Within r²SCAN, an O atom (bonded to 2 In and 2 Zn; 2.77 Å from the defect) at an O vacancy holding one H (charge -1; as H on metal; the missing O was bonded to 2 In, 1 Ga and 1 Zn; nearest metals Zn at 2.1 Å, Ga at 2.2 Å, In at 2.6 Å, Ga at 3.2 Å and In at 3.2 Å) in low-density a-InGaZnO₄ (ρ = 4.75 g/cm³) (remark: such values missed their lab check; a learned potential made the glass; it may ionize in a larger cell; metals trap two of the electrons, and in HSE06 such forms are almost never as stable as charge +1; includes a lasting rearrangement of the glass; the sign means little, as η is near 1) is found to have an oxygen-17 quadrupolar coupling C_Q of 3.92 MHz and an electric field gradient asymmetry parameter of 0.92.

An O atom (bonded to 3 Ga at 1.82 to 1.91 Å) in Ga₂O₃ in the amorphous phase (defect-free, quenched sample 4) was studied in r²SCAN with semicore states (remark: such values missed their lab check; a learned potential made the glass), where its oxygen-17 quadrupolar coupling C_Q equals 6.74 MHz.

An O atom (bonded to 1 In and 3 Zn; 2.06 Å from the defect) at an O vacancy (charge +2; the missing O was bonded to 2 In and 2 Zn; nearest metals Zn at 1.7 Å, In at 2.6 Å, Ga at 3.0 Å, Zn at 3.1 Å and Zn at 3.2 Å) in amorphous In-Ga-Zn-O (In:Ga:Zn = 1:1:2) was studied in HSE06 on r²SCAN geometries (remark: such values missed their lab check; a learned potential made the glass; includes a lasting rearrangement of the glass), where its oxygen-17 quadrupolar coupling C_Q equals 4.27 MHz.

An O atom (bonded to 2 In and 2 Zn at 1.90 to 2.24 Å) in amorphous In-Ga-Zn oxide (In:Ga:Zn = 5:1:6) (defect-free, quenched sample 4) was studied in r²SCAN with semicore states (remark: such values missed their lab check; a learned potential made the glass), where its oxygen-17 quadrupolar coupling C_Q equals 3.93 MHz.

Within HSE06 on r²SCAN geometries, an O atom (neighbours Ga at 2.02 Å (which has 5 O), In at 2.07 Å (5 O), In at 2.11 Å (5 O), Ga at 2.20 Å (5 O); 2.73 Å from the defect) at an O vacancy (charge 0; the missing O was bonded to 2 In and 2 Ga; nearest metals Ga at 1.5 Å, In at 1.9 Å, In at 2.3 Å, Ga at 2.5 Å and Ga at 3.4 Å) in amorphous In-Ga oxide (In:Ga = 1:2) (remark: such values missed their lab check; a learned potential made the glass) is found to have an oxygen-17 quadrupolar coupling C_Q of 2.83 MHz and an electric field gradient asymmetry parameter of 0.50.

Within r²SCAN, an O atom (bonded to 3 In; 3.45 Å from the defect) at an O vacancy (charge 0; the missing O was bonded to 2 In, 1 Ga and 1 Zn; nearest metals In at 1.7 Å, Zn at 1.9 Å, In at 2.5 Å, Ga at 2.6 Å and Zn at 3.5 Å) in amorphous In-Ga-Zn-O (In:Ga:Zn = 4:2:3) (remark: such values missed their lab check; a learned potential made the glass; it may ionize in a larger cell) is found to have an oxygen-17 quadrupolar coupling C_Q of 5.02 MHz and an electric field gradient asymmetry parameter of 0.55.

An O atom (bonded to 2 In and 1 Ga; 1.50 Å from the defect) at interstitial H (charge +1; as a hydroxyl; nearest metals Ga at 2.4 Å, In at 2.5 Å, Ga at 2.5 Å, In at 2.5 Å and In at 2.6 Å) in amorphous indium-gallium oxide (3:1 In:Ga) was studied in r²SCAN (remark: such values missed their lab check; a learned potential made the glass; the structure isn't a minimum in HSE06), where its oxygen-17 quadrupolar coupling C_Q equals 3.21 MHz and its electric field gradient asymmetry parameter equals 0.48.

An O atom (bonded to 1 Ga and 2 Zn at 1.80 to 1.94 Å) (the higher in coupling of 2 such) in amorphous gallium-zinc oxide (1:2 Ga:Zn) (defect-free, quenched sample 2) was studied in LAK on r²SCAN geometries (remark: such values missed their lab check; a learned potential made the glass), where its oxygen-17 quadrupolar coupling C_Q equals 4.91 MHz.

Within r²SCAN, an O atom (bonded to 2 Ga and 1 Zn at 1.86 to 2.05 Å) in amorphous In-Ga-Zn-O (In:Ga:Zn = 1:3:6) (defect-free, quenched sample 3) (remark: such values missed their lab check; a learned potential made the glass) is found to have an oxygen-17 quadrupolar coupling C_Q of -4.92 MHz and an electric field gradient asymmetry parameter of 0.86.

Within LAK on r²SCAN geometries, an O atom (bonded to 1 Ga and 2 Zn; 3.47 Å from the defect) at interstitial H (charge +1; as a hydroxyl; nearest metals Zn at 2.6 Å, Zn at 2.7 Å, Zn at 2.8 Å, Zn at 3.0 Å and Zn at 3.0 Å) in amorphous Ga-Zn oxide (Ga:Zn = 1:5) (remark: such values missed their lab check; a learned potential made the glass; includes a lasting rearrangement of the glass) is found to have an oxygen-17 quadrupolar coupling C_Q of 3.81 MHz.

Within LAK on r²SCAN geometries, an O atom (bonded to 1 In, 1 Ga and 1 Zn; 3.52 Å from the defect) at an O vacancy holding one H (charge +1; as H on metal; the missing O was bonded to 2 In and 1 Ga; nearest metals Ga at 1.7 Å, In at 2.1 Å, In at 3.3 Å, In at 3.5 Å and Ga at 3.6 Å) in amorphous In-Ga-Zn-O (In:Ga:Zn = 2:3:1) (remark: such values missed their lab check; a learned potential made the glass) is found to have an oxygen-17 quadrupolar coupling C_Q of 4.73 MHz.

Within LAK on r²SCAN geometries, an O atom (bonded to 3 In; 2.99 Å from the defect) at interstitial H (charge -1; as a hydroxyl; nearest metals In at 2.6 Å, In at 2.6 Å, In at 2.8 Å, In at 2.9 Å and In at 3.0 Å) in amorphous In-Ga-Zn-O (In:Ga:Zn = 10:1:1) (remark: such values missed their lab check; a learned potential made the glass; it may ionize in a larger cell; metals trap two of the electrons, and in HSE06 such forms are almost never as stable as charge +1; includes a lasting rearrangement of the glass) is found to have an oxygen-17 quadrupolar coupling C_Q of 3.82 MHz.

An O atom (bonded to 2 In, 1 Ga and 1 Zn; 3.58 Å from the defect) at interstitial H (charge +1; as a hydroxyl; nearest metals In at 2.4 Å, In at 2.8 Å, In at 2.8 Å, In at 2.9 Å and Ga at 3.0 Å) in amorphous In-Ga-Zn-O (In:Ga:Zn = 4:1:1) was studied in r²SCAN (remark: such values missed their lab check; a learned potential made the glass), where its oxygen-17 quadrupolar coupling C_Q equals -2.42 MHz and its electric field gradient asymmetry parameter equals 0.63.

An O atom (bonded to 2 In and 2 Zn; 3.63 Å from the defect) at interstitial H (charge +1; as a hydroxyl; nearest metals Ga at 2.4 Å, Zn at 2.6 Å, In at 2.6 Å, Ga at 2.7 Å and Zn at 2.9 Å) in amorphous In-Ga-Zn-O (In:Ga:Zn = 1:3:2) was studied in r²SCAN (remark: such values missed their lab check; a learned potential made the glass), where its oxygen-17 quadrupolar coupling C_Q equals -2.31 MHz and its electric field gradient asymmetry parameter equals 0.47.

Within r²SCAN, an O atom (bonded to 2 Ga and 1 Zn; 2.89 Å from the defect) at an O vacancy (charge 0; the missing O was bonded to 1 Ga and 2 Zn; nearest metals Zn at 1.3 Å, Ga at 1.8 Å, Zn at 2.8 Å, Ga at 3.0 Å and Zn at 3.1 Å) in amorphous gallium-zinc oxide (2:1 Ga:Zn) (remark: such values missed their lab check; a learned potential made the glass; includes a lasting rearrangement of the glass) is found to have an oxygen-17 quadrupolar coupling C_Q of 5.49 MHz and an electric field gradient asymmetry parameter of 0.25.

An O atom (bonded to 1 Ga and 3 Zn at 1.87 to 2.04 Å) in amorphous In-Ga-Zn-O (In:Ga:Zn = 1:1:4) (defect-free, quenched sample 1) was studied in r²SCAN (remark: such values missed their lab check; a learned potential made the glass; the sign means little, as η is near 1), where its oxygen-17 quadrupolar coupling C_Q equals 1.61 MHz and its electric field gradient asymmetry parameter equals 0.90.

Within HSE06 on r²SCAN geometries, an O atom (bonded to 1 Ga and 2 Zn; 2.93 Å from the defect) at an O vacancy holding two H (charge +2; as one H on metal and a hydroxyl; the missing O was bonded to 2 Ga and 2 Zn; nearest metals Ga at 1.8 Å, Zn at 2.6 Å, Zn at 2.9 Å, Ga at 3.0 Å and Zn at 3.1 Å) in amorphous gallium-zinc oxide (1:1 Ga:Zn) (remark: such values missed their lab check; a learned potential made the glass) is found to have an oxygen-17 quadrupolar coupling C_Q of 5.34 MHz.

Within r²SCAN, an O atom (bonded to 1 In, 1 Ga and 2 Zn; 2.48 Å from the defect) at an O vacancy holding one H (charge +1; as H on metal; the missing O was bonded to 2 In and 2 Zn; nearest metals Zn at 1.8 Å, Zn at 1.9 Å, In at 2.2 Å, In at 2.6 Å and Ga at 3.4 Å) in amorphous In-Ga-Zn-O (In:Ga:Zn = 2:1:2) (remark: such values missed their lab check; a learned potential made the glass; the sign means little, as η is near 1) is found to have an oxygen-17 quadrupolar coupling C_Q of -2.11 MHz and an electric field gradient asymmetry parameter of 0.95.

An O atom (bonded to 2 In and 2 Zn; to 1 In and 3 Zn without the defect; 3.58 Å from the defect) at interstitial H (charge -1; as a hydroxyl; nearest metals Ga at 2.4 Å, In at 2.7 Å, In at 2.9 Å, Zn at 2.9 Å and In at 3.1 Å) in amorphous In-Ga-Zn oxide (In:Ga:Zn = 2:1:1) was studied in LAK on r²SCAN geometries (remark: such values missed their lab check; a learned potential made the glass; the structure isn't a minimum in HSE06; it may ionize in a larger cell; metals trap two of the electrons, and in HSE06 such forms are almost never as stable as charge +1; includes a lasting rearrangement of the glass), where its oxygen-17 quadrupolar coupling C_Q equals 3.81 MHz.

Within r²SCAN, an O atom (bonded to 1 In and 2 Ga at 1.83 to 2.06 Å) in amorphous In-Ga-Zn-O (In:Ga:Zn = 1:4:1) (defect-free, quenched sample 1) (remark: such values missed their lab check; a learned potential made the glass; the sign means little, as η is near 1) is found to have an oxygen-17 quadrupolar coupling C_Q of 4.45 MHz and an electric field gradient asymmetry parameter of 0.92.

Within LAK on r²SCAN geometries, an O atom (bonded to 1 In, 1 Ga and 2 Zn; 3.08 Å from the defect) at interstitial H (charge -1; as H on metal; nearest metals Zn at 1.6 Å, In at 1.9 Å, Ga at 2.8 Å, In at 2.9 Å and In at 2.9 Å) in amorphous In-Ga-Zn-O (In:Ga:Zn = 1:2:1) (remark: such values missed their lab check; a learned potential made the glass; usually not the lowest form at this charge) is found to have an oxygen-17 quadrupolar coupling C_Q of -2.85 MHz.

An O atom (of a hydroxyl; neighbours Ga at 1.86 Å (which has 4 O), Ga at 1.90 Å (5 O); H at 0.983 Å; 0.98 Å from the defect) at interstitial H (charge +1; as a hydroxyl; nearest metals Ga at 2.4 Å, Ga at 2.6 Å, Ga at 2.6 Å, Ga at 2.8 Å and Ga at 3.4 Å) in amorphous gallium-zinc oxide (5:1 Ga:Zn) was studied in HSE06 on r²SCAN geometries (remark: such values missed their lab check; a learned potential made the glass; includes a lasting rearrangement of the glass), where its oxygen-17 quadrupolar coupling C_Q equals 8.03 MHz and its electric field gradient asymmetry parameter equals 0.48.

An O atom (bonded to 3 In and 1 Zn; to 4 In and 1 Zn without the defect; 3.24 Å from the defect) at an O vacancy holding one H (charge +1; as H on metal; the missing O was bonded to 4 In; nearest metals In at 2.0 Å, In at 2.2 Å, In at 2.8 Å, In at 3.0 Å and In at 3.6 Å) in amorphous In-Zn oxide (In:Zn = 5:1) was studied in HSE06 on r²SCAN geometries (remark: such values missed their lab check; a learned potential made the glass), where its oxygen-17 quadrupolar coupling C_Q equals 1.31 MHz.

An O atom (bonded to 2 In and 1 Ga; 3.65 Å from the defect) at an O vacancy (charge +2; the missing O was bonded to 1 In and 2 Ga; nearest metals Ga at 2.3 Å, Ga at 2.4 Å, In at 2.4 Å, Ga at 3.1 Å and Ga at 3.1 Å) in amorphous indium-gallium oxide (2:1 In:Ga) was studied in LAK on r²SCAN geometries (remark: such values missed their lab check; a learned potential made the glass; the structure isn't a minimum in HSE06; includes a lasting rearrangement of the glass; the sign means little, as η is near 1), where its oxygen-17 quadrupolar coupling C_Q equals 4.65 MHz.